[rev-vdW-DF2] Pd2TeSe2S (P21): mean density of states in a window of roughly ±0.4 eV centred on E_F = 0.372 states/eV per atom